With HSE06, we obtain for Yb3Ag2HgGe3 in Imm2 a theoretical E_gap of 0.00 eV.
Calculations on Magnéli phase Ti9O17 (-2% isotropic strain within the (010) plane) with WC yield a theoretical E_gap of 0.00 eV.
With HSE06, we obtain for C6H16I2N2Pd in C2/c (external pressure of 4 GPa) a theoretical E_gap of 2.65 eV.
With rev-vdW-DF2, we obtain for ZrHfSnSe6 in P3m1 a theoretical E_gap of 0.26 eV.